[r2SCAN+rVV10 on rescaled r2SCAN geometries] Hf1 N1 (space group Fm3̄m), bound Ar–vacancy pair, with the vacancy on the Hf site,, Ar coordination: 6 N + 12 Hf (remark: not checked against measurements; the small cell strains the interstitial, raising its energy): vacancy trapping energy of interstitial argon neglecting zero-point energy (positive when trapping is favorable) = 8.20 eV, Ar–vacancy binding energy (relative to interstitial Ar, positive for attraction, with r2SCAN ZPE correction) = 8.21 eV